Calculations on CaAu11Si (space group C2/m) with r2SCAN meta-GGA yield a principal EFG component Vzz at the Ca site of -0.28 ×10²¹ V/m², an EFG asymmetry parameter η at the Ca site of 0.05, a magnitude of the Ca quadrupole coupling constant of 0.272 MHz, a highest zero-field quadrupole resonance frequency of the Ca nuclei of 0.058 MHz, a principal EFG component Vzz at the Si site of -4.34 ×10²¹ V/m² and an EFG asymmetry parameter η at the Si site of 0.61.

Calculations on BaPtBi2 (space group Cmmm) with r2SCAN+rVV10 yield a principal EFG component Vzz at the Ba site of -5.64 ×10²¹ V/m², an EFG asymmetry parameter η at the Ba site of 0.33, a magnitude of the Ba quadrupole coupling constant of 32.2 MHz, a highest zero-field quadrupole resonance frequency of the Ba nuclei of 16.4 MHz, a principal EFG component Vzz at the Bi site of 50.1 ×10²¹ V/m² and an EFG asymmetry parameter η at the Bi site of 0.32.

Calculations on ScZrPd4Ga2 (space group P-6m2) with r2SCAN meta-GGA yield a principal EFG component Vzz at the Sc site of -2.43 ×10²¹ V/m², an EFG asymmetry parameter η at the Sc site of 0.00, a magnitude of the Sc quadrupole coupling constant of 12.9 MHz, a highest zero-field quadrupole resonance frequency of the Sc nuclei of 2.77 MHz, a principal EFG component Vzz at the Zr site of -5.45 ×10²¹ V/m² and an EFG asymmetry parameter η at the Zr site of 0.00.

Calculations on yttrium(III) iodide (space group R-3) with r2SCAN+rVV10 yield a principal EFG component Vzz at the Y site of -0.24 ×10²¹ V/m², an EFG asymmetry parameter η at the Y site of 0.00, a principal EFG component Vzz at the I site of -16.4 ×10²¹ V/m², an EFG asymmetry parameter η at the I site of 0.06, a magnitude of the I quadrupole coupling constant of 274 MHz and a highest zero-field quadrupole resonance frequency of the I nuclei of 82.0 MHz.

With r2SCAN meta-GGA, we obtain for YCoRu2C (space group P4/mmm) a principal EFG component Vzz at the Ru site of 6.55 ×10²¹ V/m², an EFG asymmetry parameter η at the Ru site of 0.78, a magnitude of the Ru quadrupole coupling constant of 72.9 MHz, a highest zero-field quadrupole resonance frequency of the Ru nuclei of 20.0 MHz, a principal EFG component Vzz at the C site of 0.60 ×10²¹ V/m² and an EFG asymmetry parameter η at the C site of 0.00.

Calculations on TiPd4Zn2In (space group P4/mmm) with r2SCAN meta-GGA yield a principal EFG component Vzz at the Ti site of 1.53 ×10²¹ V/m², an EFG asymmetry parameter η at the Ti site of 0.00, a magnitude of the Ti quadrupole coupling constant of 9.15 MHz, a highest zero-field quadrupole resonance frequency of the Ti nuclei of 1.96 MHz, a principal EFG component Vzz at the Pd site of 5.51 ×10²¹ V/m² and an EFG asymmetry parameter η at the Pd site of 0.03.

Calculations on La4SnAsTe2 (space group P2/m) with r2SCAN+rVV10 yield a principal EFG component Vzz at the Sn site of 1.69 ×10²¹ V/m², an EFG asymmetry parameter η at the Sn site of 0.24, a principal EFG component Vzz at the As site of 1.38 ×10²¹ V/m², an EFG asymmetry parameter η at the As site of 0.86, a magnitude of the As quadrupole coupling constant of 10.4 MHz and a highest zero-field quadrupole resonance frequency of the As nuclei of 5.78 MHz.

Calculations on YIr4Ge6 (space group I-42m) with r2SCAN meta-GGA yield a principal EFG component Vzz at the Y site of 12.5 ×10²¹ V/m² and an EFG asymmetry parameter η at the Y site of 0.00.

With r2SCAN meta-GGA, we obtain for ScRu6Ga5 (space group Immm) a principal EFG component Vzz at the Sc site of 0.32 ×10²¹ V/m², an EFG asymmetry parameter η at the Sc site of 0.48, a magnitude of the Sc quadrupole coupling constant of 1.69 MHz and a highest zero-field quadrupole resonance frequency of the Sc nuclei of 0.354 MHz.

Calculations on YGaAl (space group C2/m) with r2SCAN meta-GGA yield a principal EFG component Vzz at the Al site of 1.27 ×10²¹ V/m², an EFG asymmetry parameter η at the Al site of 0.17, a magnitude of the Al quadrupole coupling constant of 4.52 MHz and a highest zero-field quadrupole resonance frequency of the Al nuclei of 1.35 MHz.

Calculations on Y2FeB (space group R3m) with r2SCAN+rVV10 yield a principal EFG component Vzz at the Fe site of 0.16 ×10²¹ V/m², an EFG asymmetry parameter η at the Fe site of 0.00, a principal EFG component Vzz at the B site of 1.01 ×10²¹ V/m², an EFG asymmetry parameter η at the B site of 0.00, a magnitude of the B quadrupole coupling constant of 0.992 MHz and a highest zero-field quadrupole resonance frequency of the B nuclei of 0.496 MHz.

With r2SCAN meta-GGA, we obtain for Co2Sn3 (space group C2/c) a principal EFG component Vzz at the Co site of 2.94 ×10²¹ V/m², an EFG asymmetry parameter η at the Co site of 0.67, a magnitude of the Co quadrupole coupling constant of 29.9 MHz and a highest zero-field quadrupole resonance frequency of the Co nuclei of 6.09 MHz.